Calculated properties

Compound, Symmetry, Theory, Density of states within about 0.2 eV of the Fermi level [states/eV per atom], Largest spin moment on one atom [μB]
TiTaAl4, F222, DFT (PBEsol), 1.089, 0.000